DFT results

Compound & Symmetry & Theory & Result \\
\hline
Hf$_3$TiO$_8$ & I-42m & r2SCAN & in-plane (ab) electron effective mass 2.4 m_e \\
Ba8Hf3Sb4O24 & I4/mmm & r2SCAN & in-plane (ab) electron effective mass 0.47 m_e; c-axis electron effective mass 1.3 m_e \\
Cs$_2$NaLiTe$_2$ & Ibam & r2SCAN+rVV10 & effective mass of electrons along the crystallographic a axis 0.45 m_e; c-axis electron effective mass 0.45 m_e; effective electron mass in the b direction 1.8 m_e \\
C$_8$H$_{12}$B$_2$N$_4$O$_5$ & P2$_1$2$_1$2 & r2SCAN+rVV10 & c-axis electron effective mass 1.8 m_e; effective mass of electrons along the crystallographic a axis 5.0 m_e \\